First-principles data

When MgSe (zincblende, F-43m) is measured, the band gap is 4.0 eV. HSE06@PBE gives rock-salt MgSe [Fm-3m] a theoretical direct gap E_g,dir of 3.545 eV.